Calculated properties

| Compound | Space group | Functional | Remark | ΔE_mix vs. P4/mmm TaTiN₂ and P4/mmm TaTiP₂ [meV/atom] |
|---|---|---|---|---|
| tetragonal N1 P1 Ta1 Ti1 | I-4m2 | r2SCAN+rVV10 | doubtful: it includes the strain energy of another functional's geometry | 314.6 |